Relaxed structures from a DFT study of these cases:
- an N vacancy with added 2 H near the interface of Si3N4 on Si(001)
- an N vacancy near the interface of Si3N4 on Si(001)

They can include metastable forms and reference structures, such as a clean host or a free molecule. Learned potentials proposed many of the starting structures, and made any amorphous part.

A periodic cell (H20N71Si163, charge +2, net moment 1 μB), relaxed in r2SCAN:
254
Lattice="11.5491 0 0 0 11.5491 0 0.5542 0.4135 28.1478" pbc="T T T"
N 6.856 3.529 0.028
N 11.395 5.036 0.076
Si 6.585 8.946 0.096
N 6.575 10.632 0.154
H 0.112 5.991 0.282
N 4.037 3.956 0.474
N 4.166 0.205 0.595
Si 9.736 0.453 0.831
Si 9.931 4.551 0.99
Si 9.737 8.457 0.992
Si 2.478 3.478 1.162
Si 5.643 3.802 1.226
Si 2.812 7.732 1.333
Si 2.553 11.52 1.265
Si 5.654 11.413 1.446
Si 5.208 7.826 1.564
Si 9.977 2.37 2.236
Si 2.122 5.673 2.354
Si 9.772 6.383 2.386
Si 5.888 5.804 2.524
Si 9.636 10.198 2.497
Si 5.994 1.923 2.592
Si 2.162 9.637 2.591
Si 2.27 1.814 2.715
Si 5.718 9.67 2.951
Si 8.039 2.165 3.734
Si 0.183 6.056 3.713
Si 0.205 2.151 3.804
Si 7.875 6.05 3.782
Si 0.1 9.884 3.782
Si 3.963 5.771 3.896
Si 7.827 9.847 3.965
Si 4.146 1.933 4.067
Si 3.836 9.732 4.234
Si 0.18 4.111 5.121
Si 7.927 4.08 5.125
Si 0.161 0.225 5.204
Si 7.889 0.272 5.232
Si 0.161 7.926 5.151
Si 4.041 3.929 5.31
Si 3.942 7.696 5.328
Si 7.849 7.886 5.25
Si 3.999 0.123 5.501
Si 9.823 4.06 6.524
Si 9.803 0.18 6.606
Si 2.058 4.033 6.571
Si 6.015 4.033 6.565
Si 2.013 7.844 6.62
Si 5.924 7.838 6.603
Si 9.803 7.86 6.56
Si 2.006 0.203 6.696
Si 6.007 0.187 6.688
Si 9.801 2.151 7.919
Si 9.802 5.951 7.94
Si 5.967 2.148 7.981
Si 2.028 2.155 7.99
Si 2.043 5.931 7.966
Si 5.958 5.932 7.962
Si 2.057 9.767 7.977
Si 5.96 9.756 7.975
Si 9.795 9.769 7.953
Si 3.998 2.155 9.293
Si 7.898 2.151 9.316
Si 11.674 2.151 9.349
Si 7.876 5.949 9.313
Si 11.697 5.933 9.338
Si 3.998 5.957 9.285
Si 7.871 9.739 9.338
Si 4.007 9.775 9.305
Si 11.704 9.745 9.35
Si 4.001 0.186 10.592
Si 7.875 0.183 10.598
Si 11.704 0.175 10.621
Si 3.983 4.07 10.676
Si 7.863 4.067 10.712
Si 11.689 4.061 10.739
Si 4.001 7.847 10.694
Si 7.857 7.82 10.736
Si 11.715 7.819 10.743
Si 5.934 0.223 11.916
Si 2.088 0.205 11.953
Si 5.898 4.085 12.038
Si 9.785 11.672 11.955
Si 2.087 4.083 12.078
Si 9.772 4.069 12.094
Si 2.105 7.834 12.116
Si 5.902 7.829 12.094
Si 9.783 7.782 12.098
Si 2.112 2.113 13.334
Si 5.855 2.125 13.305
Si 9.776 2.051 13.263
Si 9.794 9.759 13.336
Si 2.074 9.857 13.328
Si 5.957 9.87 13.269
Si 5.856 5.914 13.549
Si 2.116 5.927 13.582
Si 9.778 5.923 13.588
Si 7.823 2.007 14.527
Si 11.699 2.032 14.583
Si 7.858 9.737 14.648
Si 4.042 10.024 14.583
Si 11.701 9.779 14.7
Si 3.986 2.212 14.763
Si 7.782 5.847 14.911
Si 11.742 5.918 14.97
Si 3.994 5.921 15.092
Si 7.835 11.693 15.92
Si 4.096 8.199 15.964
Si 11.644 11.727 16.001
Si 3.986 0.317 16.107
Si 7.843 3.741 16.059
Si 11.682 3.795 16.095
Si 7.759 7.881 16.128
Si 11.843 7.969 16.222
Si 3.964 3.818 16.545
Si 9.678 0.691 17.248
H 9.619 9.785 17.196
Si 9.759 3.168 17.286
Si 9.744 8.285 17.261
Si 5.899 8.535 17.432
Si 2.335 8.682 17.388
Si 6 11.738 17.357
Si 1.978 11.798 17.395
Si 6.147 3.232 17.612
Si 1.782 3.326 17.712
N 6.021 10.163 18.179
N 2.081 10.254 18.271
N 6.239 1.58 18.466
N 1.622 1.651 18.483
N 2.752 7.444 18.554
N 5.623 7.466 18.777
N 9.755 3.99 18.901
N 6.634 4.377 18.892
N 1.296 4.543 18.931
H 5.331 10.148 18.93
H 11.551 7.251 18.985
H 6.447 6.981 19.119
Si 9.962 11.171 19.331
N 3.976 5.114 19.385
Si 4.165 6.839 19.392
N 11.112 9.877 19.542
Si 1.362 7.361 19.571
Si 9.88 8.625 19.563
H 7.808 10.105 19.564
Si 8.174 4.128 19.676
Si 11.301 4.247 19.755
Si 1.253 10.15 19.817
Si 0.785 1.375 20.036
N 8.718 10.028 20.037
Si 6.931 1.29 20.091
Si 5.323 4.263 20.051
N 10.67 0.854 20.226
Si 2.439 4.903 20.236
H 4.879 2.848 20.291
H 10.07 1.657 20.375
N 0.483 2.923 20.644
N 1.69 8.751 20.58
N 7.644 2.74 20.667
N 1.749 6.341 20.834
N 1.603 11.551 20.817
H 4.023 10.24 20.88
N 9.312 7.762 20.987
N 8.36 5.094 21.114
H 6.137 8.667 21.066
N 4.193 7.117 21.189
N 10.941 5.061 21.276
N 5.979 0.653 21.497
Si 2.62 7.706 21.549
N 5.71 4.869 21.625
H 6.566 5.422 21.633
Si 9.612 6.149 21.712
Si 8.393 9.157 21.655
N 6.664 9.283 21.687
N 3.082 4.333 21.757
N 4.028 10.411 21.886
Si 11.244 3.471 22.04
Si 8.281 3.619 22.018
Si 4.296 5.629 22.19
Si 2.661 11.46 22.222
N 3.242 1.592 22.312
N 9.758 2.767 22.346
Si 5.724 10.582 22.322
Si 4.928 1.648 22.385
H 11.623 8.786 22.529
Si 2.515 3.117 22.827
H 11.054 11.561 22.811
N 11.337 7.963 23.049
N 2.449 8.084 23.126
N 0.834 3.007 23.198
N 9.009 9.535 23.233
N 9.313 6.419 23.438
N 8 3.816 23.722
N 2.137 10.855 23.804
N 10.926 11.514 23.821
N 8.252 0.939 23.868
N 5.489 2.025 23.916
Si 9.12 2.42 23.899
N 4.248 5.913 23.888
Si 1.141 7.428 23.939
Si 9.865 8.071 23.865
N 6.085 10.829 24.014
N 1.388 5.779 24.068
H 4.477 7.926 24.218
Si 9.272 11.084 24.21
Si 2.704 9.249 24.332
N 3.112 3.516 24.358
Si 6.659 0.856 24.527
H 0.628 5.274 24.522
Si 8.406 5.331 24.509
Si 2.848 5.198 24.744
N 4.347 8.827 24.669
Si 12.006 2.742 24.84
Si 0.83 11.544 24.794
N 7.054 6.304 24.887
Si 5.506 5.648 25.026
N 10.298 2.524 25.052
Si 4.467 2.812 25.142
N 1.433 8.438 25.328
Si 5.594 9.753 25.315
N 1.321 1.492 25.537
N 10.124 8.401 25.569
N 5.25 4.154 25.814
N 11.968 4.093 25.883
N 8.827 10.832 25.868
N 9.129 4.881 26.023
N 6.603 0.997 26.237
N 11.922 10.713 26.16
N 3.938 1.726 26.345
Si 10.329 3.726 26.252
N 7.002 8.841 26.276
Si 11.696 9.037 26.286
Si 8.835 9.218 26.377
N 2.824 5.341 26.476
Si 6.779 7.083 26.453
N 4.752 10.579 26.514
N 5.194 6.54 26.558
Si 5.047 0.62 27.037
Si 2.311 1.719 26.971
H 4.071 10.022 27.016
Si 4.447 5.09 27.091
Si 8.034 11.928 27.082
Si 1.423 4.583 27.16
H 10.299 3.239 27.626
Si 8.59 5.075 27.699
N 7.803 6.579 27.686
Si 12.014 11.075 27.85
N 9.074 1.33 27.912
N 2.063 3.192 27.938
H 2.998 8.332 28.046
N 11.621 9.244 28.041
N 2.051 11.884 28.009
H 7.754 2.976 28.136
H 8.383 7.303 28.098
N 8.86 8.994 28.078

A periodic cell (H20N71Si163, charge +3), relaxed in r2SCAN:
254
Lattice="11.5491 0 0 0 11.5491 0 0.5542 0.4135 28.1478" pbc="T T T"
N 6.865 3.529 0.032
N 11.41 5.026 0.088
Si 6.586 8.946 0.079
N 6.586 10.634 0.157
H 0.107 5.994 0.263
N 4.043 3.945 0.473
N 4.172 0.205 0.595
Si 9.743 0.445 0.826
Si 9.94 4.547 0.985
Si 9.74 8.457 0.981
Si 2.484 3.469 1.154
Si 5.647 3.8 1.223
Si 2.814 7.732 1.333
Si 2.559 11.522 1.259
Si 5.66 11.412 1.441
Si 5.212 7.831 1.559
Si 9.978 2.367 2.242
Si 2.127 5.673 2.356
Si 9.775 6.383 2.389
Si 5.888 5.806 2.522
Si 9.637 10.19 2.504
Si 5.998 1.923 2.594
Si 2.161 9.635 2.594
Si 2.274 1.815 2.719
Si 5.719 9.668 2.953
Si 8.041 2.164 3.738
Si 0.187 6.051 3.71
Si 0.21 2.149 3.804
Si 7.877 6.05 3.78
Si 0.098 9.885 3.782
Si 3.967 5.77 3.897
Si 7.824 9.851 3.967
Si 4.15 1.934 4.067
Si 3.835 9.739 4.233
Si 0.179 4.113 5.126
Si 7.926 4.083 5.13
Si 0.161 0.227 5.208
Si 7.891 0.275 5.238
Si 0.159 7.927 5.154
Si 4.041 3.929 5.315
Si 3.947 7.696 5.329
Si 7.849 7.886 5.255
Si 3.999 0.124 5.507
Si 9.824 4.06 6.527
Si 9.803 0.183 6.608
Si 2.058 4.033 6.574
Si 6.016 4.034 6.568
Si 5.924 7.842 6.607
Si 2.013 7.852 6.618
Si 9.801 7.863 6.561
Si 2.005 0.207 6.696
Si 6.007 0.189 6.69
Si 9.799 2.151 7.923
Si 9.798 5.953 7.942
Si 5.964 2.148 7.984
Si 2.026 2.157 7.992
Si 2.043 5.936 7.965
Si 5.952 5.933 7.966
Si 2.057 9.774 7.978
Si 5.959 9.761 7.978
Si 9.794 9.774 7.956
Si 3.995 2.158 9.294
Si 7.896 2.153 9.316
Si 11.672 2.153 9.349
Si 11.696 5.94 9.337
Si 3.994 5.964 9.288
Si 7.875 5.953 9.313
Si 7.871 9.742 9.338
Si 11.702 9.747 9.349
Si 4.005 9.777 9.305
Si 3.998 0.19 10.591
Si 7.871 0.186 10.597
Si 11.701 0.178 10.62
Si 3.977 4.073 10.675
Si 7.855 4.067 10.709
Si 11.685 4.064 10.735
Si 7.853 7.825 10.734
Si 11.712 7.826 10.742
Si 3.996 7.854 10.695
Si 5.929 0.226 11.915
Si 2.084 0.207 11.954
Si 5.893 4.09 12.036
Si 9.781 11.675 11.953
Si 2.08 4.088 12.077
Si 9.767 4.075 12.09
Si 2.101 7.837 12.118
Si 5.898 7.831 12.092
Si 9.779 7.786 12.097
Si 2.101 2.116 13.33
Si 5.848 2.13 13.3
Si 9.768 2.055 13.258
Si 9.789 9.763 13.333
Si 2.065 9.862 13.328
Si 5.955 9.871 13.265
Si 5.849 5.919 13.548
Si 2.106 5.932 13.579
Si 9.771 5.927 13.584
Si 7.813 2.017 14.526
Si 11.688 2.035 14.585
Si 7.851 9.744 14.649
Si 4.038 10.026 14.581
Si 11.692 9.782 14.704
Si 3.979 2.219 14.762
Si 7.776 5.853 14.909
Si 11.735 5.921 14.97
Si 3.985 5.922 15.092
Si 7.832 11.702 15.916
Si 4.085 8.202 15.959
Si 11.627 11.73 16
Si 3.973 0.321 16.097
Si 7.84 3.75 16.059
Si 11.674 3.799 16.093
Si 7.757 7.886 16.125
Si 11.832 7.971 16.223
Si 3.954 3.826 16.541
H 9.605 9.791 17.197
Si 9.663 0.693 17.265
Si 9.753 3.171 17.29
Si 9.736 8.291 17.27
Si 5.89 8.536 17.428
Si 2.328 8.684 17.39
Si 5.989 11.746 17.359
Si 1.966 11.797 17.396
Si 6.147 3.23 17.616
Si 1.775 3.326 17.714
N 6.009 10.167 18.161
N 2.061 10.254 18.266
N 6.22 1.581 18.462
N 1.61 1.651 18.477
N 2.75 7.443 18.547
N 5.62 7.461 18.764
N 9.752 3.993 18.901
N 6.629 4.373 18.896
N 1.293 4.543 18.927
H 11.551 7.249 18.974
H 5.383 10.149 18.966
H 6.444 6.975 19.102
N 3.977 5.106 19.384
Si 4.164 6.834 19.387
Si 9.917 11.189 19.363
Si 1.359 7.359 19.566
Si 9.876 8.628 19.573
N 11.09 9.894 19.553
H 7.793 10.094 19.583
Si 8.172 4.13 19.683
Si 11.3 4.248 19.756
Si 1.234 10.152 19.82
Si 0.78 1.375 20.04
Si 7.009 1.254 20.074
Si 5.324 4.257 20.063
N 8.704 10.008 20.05
N 10.665 0.865 20.236
Si 2.439 4.901 20.236
H 4.884 2.841 20.323
H 10.072 1.666 20.411
N 0.49 2.926 20.644
N 1.681 8.751 20.572
N 7.637 2.746 20.673
N 1.749 6.341 20.829
N 1.602 11.552 20.815
H 4.026 10.236 20.877
N 9.316 7.754 20.993
N 8.361 5.096 21.118
H 6.111 8.608 21.134
N 4.193 7.121 21.181
N 10.945 5.061 21.277
N 6.005 0.632 21.484
Si 2.618 7.71 21.541
N 5.713 4.88 21.628
H 6.568 5.435 21.632
Si 9.617 6.146 21.715
Si 8.384 9.138 21.664
N 6.657 9.258 21.702
N 3.084 4.337 21.757
N 4.03 10.409 21.883
Si 11.249 3.472 22.042
Si 8.281 3.621 22.021
Si 4.296 5.634 22.189
Si 2.668 11.463 22.216
N 3.255 1.592 22.3
N 9.761 2.77 22.347
Si 5.729 10.577 22.317
Si 4.948 1.641 22.357
H 11.624 8.78 22.521
Si 2.524 3.113 22.821
H 11.06 11.557 22.81
N 11.341 7.96 23.048
N 2.453 8.085 23.12
N 0.841 3.003 23.197
N 9.009 9.529 23.238
N 9.32 6.416 23.442
N 8.003 3.815 23.727
N 2.143 10.857 23.801
N 10.93 11.511 23.82
N 8.258 0.935 23.868
N 5.496 2.021 23.898
Si 9.123 2.418 23.899
N 4.25 5.916 23.889
Si 1.146 7.426 23.934
Si 9.87 8.067 23.864
N 6.088 10.826 24.014
N 1.392 5.778 24.067
H 4.478 7.924 24.222
Si 9.275 11.08 24.206
Si 2.707 9.25 24.325
N 3.118 3.513 24.355
Si 6.662 0.855 24.517
H 0.629 5.273 24.514
Si 8.41 5.331 24.509
Si 2.853 5.194 24.74
N 4.348 8.825 24.672
Si 12.01 2.74 24.838
Si 0.835 11.541 24.789
N 7.059 6.305 24.889
Si 5.51 5.646 25.023
N 10.302 2.523 25.054
Si 4.476 2.808 25.127
N 1.439 8.437 25.325
Si 5.595 9.754 25.311
N 1.323 1.489 25.537
N 10.131 8.397 25.571
N 5.258 4.149 25.807
N 11.971 4.089 25.886
N 8.836 10.831 25.87
N 9.134 4.885 26.026
N 6.61 0.996 26.233
Si 10.331 3.727 26.25
N 11.93 10.711 26.159
N 3.946 1.725 26.339
N 7.007 8.841 26.285
Si 11.702 9.034 26.279
Si 8.844 9.217 26.374
N 2.831 5.334 26.475
Si 6.783 7.079 26.454
N 4.764 10.575 26.522
N 5.199 6.534 26.562
Si 5.054 0.62 27.03
Si 2.318 1.717 26.962
H 4.065 10.025 27.007
Si 4.454 5.08 27.084
Si 8.041 11.927 27.074
Si 1.431 4.578 27.157
H 10.291 3.248 27.63
Si 8.595 5.078 27.697
N 7.803 6.579 27.695
Si 12.024 11.069 27.845
N 9.079 1.326 27.916
N 2.069 3.186 27.939
H 2.993 8.33 28.048
N 11.628 9.241 28.04
N 2.057 11.885 28.01
H 7.757 2.975 28.13
H 8.39 7.305 28.096
N 8.864 8.994 28.078

A periodic cell (H20N71Si163, net moment 1 μB), relaxed in r2SCAN:
254
Lattice="11.5491 0 0 0 11.5491 0 0.5542 0.4135 28.1478" pbc="T T T"
N 6.857 3.511 0.038
N 11.397 5.031 0.082
Si 6.584 8.92 0.072
N 6.597 10.603 0.184
H 0.087 6 0.253
N 4.031 3.948 0.478
N 4.169 0.179 0.608
Si 9.738 0.442 0.828
Si 9.929 4.543 0.982
Si 9.735 8.448 0.986
Si 2.472 3.467 1.158
Si 5.636 3.786 1.222
Si 2.818 7.72 1.341
Si 2.554 11.506 1.266
Si 5.658 11.386 1.449
Si 5.214 7.817 1.565
Si 9.981 2.362 2.232
Si 2.121 5.662 2.357
Si 9.774 6.372 2.385
Si 5.885 5.791 2.523
Si 9.637 10.187 2.499
Si 5.993 1.905 2.589
Si 2.163 9.626 2.598
Si 2.274 1.806 2.716
Si 5.719 9.653 2.961
Si 8.04 2.157 3.731
Si 0.183 6.048 3.716
Si 0.209 2.144 3.804
Si 7.875 6.042 3.781
Si 0.1 9.873 3.786
Si 3.964 5.763 3.899
Si 7.83 9.837 3.97
Si 4.149 1.925 4.069
Si 3.838 9.724 4.242
Si 0.184 4.103 5.125
Si 7.93 4.072 5.126
Si 0.165 0.218 5.206
Si 7.894 0.265 5.234
Si 0.165 7.917 5.157
Si 4.045 3.921 5.315
Si 3.946 7.688 5.333
Si 7.854 7.876 5.255
Si 4.003 0.117 5.506
Si 9.827 4.056 6.526
Si 9.807 0.177 6.61
Si 2.062 4.028 6.577
Si 6.02 4.029 6.569
Si 2.018 7.839 6.626
Si 5.929 7.833 6.609
Si 9.808 7.854 6.566
Si 2.011 0.199 6.7
Si 6.012 0.183 6.693
Si 9.808 2.149 7.924
Si 9.81 5.946 7.947
Si 5.974 2.145 7.987
Si 2.035 2.151 7.997
Si 2.051 5.929 7.972
Si 5.966 5.929 7.968
Si 2.064 9.763 7.983
Si 5.968 9.753 7.981
Si 9.802 9.766 7.959
Si 4.005 2.155 9.302
Si 7.906 2.152 9.323
Si 7.884 5.949 9.32
Si 11.706 5.934 9.346
Si 4.006 5.957 9.294
Si 7.88 9.739 9.346
Si 4.015 9.774 9.312
Si 11.681 2.153 9.357
Si 11.712 9.745 9.357
Si 4.011 0.186 10.601
Si 7.885 0.185 10.605
Si 11.711 0.176 10.627
Si 3.995 4.072 10.686
Si 7.877 4.069 10.72
Si 11.709 4.064 10.748
Si 4.01 7.847 10.705
Si 7.867 7.821 10.746
Si 11.719 7.82 10.753
Si 5.945 0.226 11.925
Si 2.095 0.211 11.959
Si 5.911 4.091 12.046
Si 9.794 11.673 11.965
Si 2.105 4.087 12.097
Si 9.792 4.079 12.096
Si 2.111 7.835 12.123
Si 5.913 7.833 12.105
Si 9.788 7.789 12.115
Si 5.878 2.132 13.311
Si 9.805 2.062 13.259
Si 2.067 9.861 13.328
Si 5.975 9.875 13.281
Si 2.135 2.113 13.352
Si 9.787 9.766 13.358
Si 2.132 5.936 13.602
Si 5.875 5.919 13.563
Si 9.793 5.925 13.6
Si 7.856 2.021 14.515
Si 11.718 2.034 14.596
Si 4.04 10.034 14.566
Si 7.858 9.745 14.689
Si 11.702 9.786 14.711
Si 4.016 2.217 14.781
Si 7.802 5.85 14.926
Si 11.755 5.931 14.989
Si 4.016 5.94 15.114
Si 7.845 11.735 15.926
Si 4.116 8.237 15.971
Si 11.642 11.732 16.016
Si 4.005 0.303 16.107
Si 7.852 3.735 16.062
Si 11.686 3.799 16.105
Si 7.77 7.871 16.159
Si 11.841 7.987 16.24
Si 3.978 3.832 16.564
H 9.603 9.77 17.172
Si 9.687 0.668 17.283
Si 9.765 3.153 17.3
Si 9.752 8.279 17.316
Si 1.996 0.26 17.391
Si 2.354 8.712 17.387
Si 6.009 11.751 17.375
Si 5.903 8.569 17.458
Si 6.152 3.23 17.622
Si 1.786 3.328 17.725
N 6.079 10.176 18.164
N 2.142 10.277 18.255
N 6.209 1.608 18.46
N 1.629 1.657 18.475
N 2.759 7.488 18.555
N 6.656 4.428 18.846
N 5.649 7.448 18.759
H 6.843 10.131 18.848
N 9.759 3.997 18.897
N 1.298 4.539 18.938
H 6.394 6.766 18.868
H 11.58 7.241 18.943
N 3.966 5.174 19.356
Si 4.171 6.887 19.401
N 11.195 9.861 19.416
Si 9.959 11.103 19.373
Si 1.361 7.392 19.568
Si 9.908 8.652 19.627
Si 8.169 4.142 19.672
Si 11.303 4.242 19.764
Si 1.292 10.169 19.797
H 7.821 11.837 19.848
Si 0.785 1.361 20.038
Si 5.321 4.31 20.001
Si 6.846 1.325 20.131
H 4.849 2.915 20.103
N 8.836 9.982 20.099
N 10.681 0.823 20.216
Si 2.447 4.934 20.229
H 10.068 1.607 20.402
N 7.615 2.77 20.648
N 0.468 2.907 20.638
N 1.691 8.772 20.586
N 1.737 6.363 20.826
N 1.624 11.558 20.808
H 6.205 8.835 20.922
H 4.04 10.227 20.886
N 9.356 7.736 21.015
N 8.37 5.094 21.112
N 4.179 7.146 21.191
N 10.946 5.046 21.287
N 5.965 0.684 21.52
H 6.56 5.526 21.547
N 5.722 4.948 21.555
Si 2.614 7.726 21.551
Si 8.403 9.209 21.596
N 3.077 4.352 21.748
Si 9.617 6.142 21.712
N 6.671 9.312 21.694
N 4.03 10.405 21.892
Si 11.232 3.451 22.037
Si 8.255 3.62 22.006
Si 4.3 5.643 22.167
Si 2.7 11.489 22.225
N 3.239 1.585 22.337
Si 4.978 1.894 22.317
N 9.737 2.753 22.337
Si 5.729 10.632 22.298
H 11.625 8.756 22.504
Si 2.529 3.093 22.804
H 11.053 11.533 22.82
N 11.341 7.965 23.071
N 2.447 8.076 23.135
N 0.833 3.009 23.194
N 8.996 9.527 23.243
N 9.319 6.406 23.447
N 7.989 3.813 23.719
Si 9.851 8.075 23.847
N 2.135 10.847 23.813
N 10.918 11.508 23.831
N 8.239 0.928 23.897
Si 9.101 2.408 23.89
N 4.255 5.898 23.879
Si 1.141 7.422 23.948
N 5.462 1.96 23.983
N 6.097 10.805 24.019
N 1.392 5.775 24.07
H 4.478 7.937 24.199
Si 9.256 11.066 24.206
Si 2.7 9.25 24.328
N 3.106 3.502 24.357
Si 6.627 0.838 24.539
H 0.624 5.259 24.49
Si 8.405 5.325 24.498
Si 2.852 5.178 24.729
N 4.332 8.809 24.698
Si 12.006 2.737 24.828
Si 0.831 11.534 24.788
N 7.051 6.292 24.896
N 10.293 2.525 25.038
Si 5.502 5.631 25.021
Si 4.466 2.782 25.135
N 1.438 8.426 25.343
Si 5.584 9.754 25.298
N 1.305 1.486 25.551
N 10.126 8.385 25.571
N 5.236 4.142 25.818
N 11.961 4.084 25.885
N 8.838 10.819 25.887
N 9.121 4.872 26.025
Si 10.323 3.717 26.239
N 11.925 10.704 26.163
N 6.604 0.965 26.268
N 7.004 8.827 26.3
Si 11.692 9.027 26.276
N 3.928 1.732 26.385
Si 8.843 9.203 26.374
N 2.819 5.328 26.474
Si 6.774 7.066 26.454
N 4.759 10.563 26.529
N 5.191 6.527 26.565
Si 5.04 0.611 27.04
Si 2.301 1.715 26.976
H 4.046 10.014 26.991
Si 4.441 5.075 27.082
Si 8.032 11.905 27.089
Si 1.418 4.578 27.152
H 10.286 3.235 27.617
Si 8.584 5.06 27.692
N 7.788 6.559 27.701
Si 12.013 11.062 27.845
N 9.062 1.317 27.931
N 2.043 3.189 27.954
N 11.621 9.235 28.044
N 2.043 11.879 28.024
H 7.751 2.957 28.138
H 8.388 7.284 28.086
H 2.995 8.321 28.057
N 8.863 8.965 28.081
